Calculated properties

Formula; Space group; Theory; Result
Fe5AlSi4; P4/mmm; r²SCAN; "electron–phonon coupling constant times mean square phonon energy 113 meV²; logarithmic average phonon frequency ω_log in r2SCAN, including any spin-orbit correction 30.8 meV"
Si4BC4P; R3m; r²SCAN; bulk modulus B 211 GPa